Computed values

Within rev-vdW-DF2, the reaction ScCp3(g) + 1/2 Si2Cl6(g) + 3 H2(g) → ScSi(s) + 3 CpH(g) + 3 HCl(g) (remark: this method missed its lab check, putting depositions too far uphill) is found to have a reaction energy without zero-point or thermal corrections of 3.75 eV, a reaction free energy ΔG(T = 200 °C, p_i = 1 bar for each gas) of 2.46 eV, a reaction free energy ΔG(T = 300 °C, p_i = 1 bar for each gas) of 2.17 eV and a reaction free energy ΔG(T = 400 °C, p_i = 1 bar for each gas) of 1.89 eV.

Within r2SCAN, Li migration by the interstitial mechanism in Ti2CN (I41/amd) (an ordered alloy) is found to have a q_Bader(Li) at the transition state of 0.79 e, a magnetic moment of Li at the transition state of 0 μ_B, a defect relaxation volume in the saddle-point configuration of 11.1 Å3, a d_min(Li-N) at the TS of 1.64 Å, a d_min(Li-C) at the TS of 1.79 Å and a d_min(Li-Ti) at the TS of 1.88 Å.